Pt2Ga intermetallic (Pmma), r2SCAN-optimized geometry with lattice parameters b < c < a by PBEsol + Boltzmann transport with a constant mean free path (remark: not checked against measurements) => transverse orbital magnetoresistance Δρ/ρ (averaged over three axes, with field times mean free path at 100 T nm) 2.6 %, transverse orbital magnetoresistance Δρ/ρ (averaged over three axes, with field times mean free path at 1000 T nm) 74 %, longitudinal orbital magnetoresistance Δρ/ρ (averaged over three axes, with field times mean free path at 100 T nm) 0.74 %, longitudinal orbital magnetoresistance Δρ/ρ (averaged over three axes, with field times mean free path at 1000 T nm) 8.0 %
clean TiN(100) surface, ordered monolayer of the alkyne C10H18 (R-C≡CH → RCC* + ½ H2, R = octyl) by optB88-vdW on rev-vdW-DF2 geometries (remark: not checked against measurements; a small difference, which magnifies errors) => reaction energy per added molecule (on going from 3.20 to 3.74 per nm², negative if favourable) -1.5 eV, reaction energy per added molecule (on going from 3.74 to 4.48 per nm², negative if favourable) -1.4 eV
Os (P63/mmc), freestanding 0.43-nm-thick (0001)-oriented thin film, 2-monolayer film, J ∥ [11-20], 300 K by PBEsol on rescaled r²SCAN geometries (remark: not checked against measurements) => ballistic conductance per width (Fermi level shifted by -0.2 eV) 7.91 G₀/nm, ballistic conductance per width (Fermi level shifted by -0.1 eV) 8.05 G₀/nm, ballistic conductance per width (Fermi level shifted by +0.1 eV) 9.93 G₀/nm, ballistic conductance per width (Fermi level shifted by +0.2 eV) 10.5 G₀/nm
Si (Fd-3m), cleavage fracture on a (111) plane decorated with Pb_Si substitutional defects, Pb areal density 1.95 nm⁻², i.e. 1 per 4 in-plane primitive cells, uncharged cell, interlayer spacing 2.36 Å at the cut by PBEsol on rescaled r²SCAN geometries (remark: not checked against measurements; may depend on the slab's thickness; less certain, as the guest may lift the face's reconstruction) => change in the relaxed work of separation per Pb atom (its segregation energy from the crystal to the new surface, negative if it embrittles) -1.37 eV, relative change in the relaxed work of separation (from the pure crystal's) -15.2 %, relaxed work of separation (both faces together) 2.41 J/m²
gaseous VO(OMe), name: methoxooxovanadium by binary-encounter-Bethe (BEB) theory on Hartree-Fock orbitals with an ωB97M-V threshold (remark: not checked against measurements; its ionization threshold is unsure; Hartree-Fock's electronic state may differ from DFT's) => total electron-impact ionization cross section at 10 eV 0.184 Å², total electron-impact ionization cross section at 12 eV 0.452 Å², total electron-impact ionization cross section at 15 eV 1.41 Å², total electron-impact ionization cross section at 20 eV 3.28 Å², total electron-impact ionization cross section at 30 eV 6.10 Å², total electron-impact ionization cross section at 50 eV 8.64 Å²
Si32C16O48H32 model of organosilicate glass (SiCOH) in which one bridge in four is CH2, reaction Si-C + HCl → Si-Cl + H-C of one molecule with one Si-C bond, lowest-lying among such bonds considered by PBE0-D3(BJ) on r²SCAN+rVV10 geometries (remark: barely checked against measurements; the glass is a bond-switching model; probably about 0.2 eV too low, to judge by coupled cluster on molecules) => transition-state energy (relative to the free gas and the empty glass) 1.15 eV
a-HfO2/a-Al2O3 stack, O atom (bonded to 4 Al at 1.81 to 2.11 Å; 3.9 Å into the amorphous Al2O3 from the interface) in a stack by HSE06 ΔSCF (remark: atoms' shifts narrowly missed their lab check; one small model of the interface; the band offset between the layers probably has the wrong sign) => core-level O 1s binding-energy shift (relative to the mean line inside the amorphous HfO2) 1.39 eV
hydroxylated α-quartz SiO2(0001) (9.7 geminal silanols/nm²), etch step (*O)2SiF(OH) + HCl(g) → (*O)2SiClF + H2O(g) (HCl replacing OH), in-plane cell area of 1.44 nm² by r²SCAN+rVV10 (remark: this method missed its lab check on barriers) => activation barrier (from the adsorbed state) 1.10 eV, transition-state energy (relative to the separated reactants) 0.80 eV, reverse barrier (from the adsorbed products) 0.69 eV, overall barrier (largest rise from any state to a later one, desorption included) 1.10 eV
amorphous InGaZnO4, O atom (bonded to 2 In and 1 Ga; 2.81 Å from the defect) at an O vacancy (charge +2; the missing O was bonded to 2 In and 1 Ga; nearest metals Ga at 2.1 Å, In at 2.5 Å, In at 2.5 Å, Ga at 2.6 Å and Ga at 3.3 Å) by HSE06 on r²SCAN geometries (remark: such values missed their lab check; a learned potential made the glass) => quadrupole coupling C_Q of ¹⁷O 4.18 MHz
gas-phase dissociative electron attachment e⁻ + ZnMe(NC4H8) → ZnMe + NC4H8⁻, ligand: pyrrolidino by PBE0-D3(BJ)//ωB97X-D3(BJ) (remark: not checked against measurements) => thermochemical threshold energy at 0 K 2.34 eV
isolated system of one neutral magnesium atom and one neutral thallium atom, lowest electronic state found, unrestricted calculation by scalar-relativistic r²SCAN => net number of unpaired spins (0.25 Å apart) 1, net number of unpaired spins (0.3 Å apart) 1, net number of unpaired spins (0.35 Å apart) 1, net number of unpaired spins (0.4 Å apart) 1, net number of unpaired spins (0.45 Å apart) 1, net number of unpaired spins (0.5 Å apart) 1
wurtzite GaN (P63mc), Rh on Ga's site, net spin 0 μB at charge +2 and 1 μB at charge +1 by HSE06 + one-dimensional multiphonon theory (remark: such values missed their lab check badly, and real capture can be far faster) => direct multiphonon capture cross-section at 300 K (hole capture at charge +1) 2.9e-17 cm², direct multiphonon capture cross-section at 150 K (hole capture at charge +1) 5.2e-18 cm², direct multiphonon capture cross-section at 450 K (hole capture at charge +1) 6.5e-17 cm², direct multiphonon capture coefficient at 300 K (hole capture at charge +1) 2.9e-10 cm³/s, activation energy of the capture cross-section near 300 K (hole capture at charge +1) 0.06 eV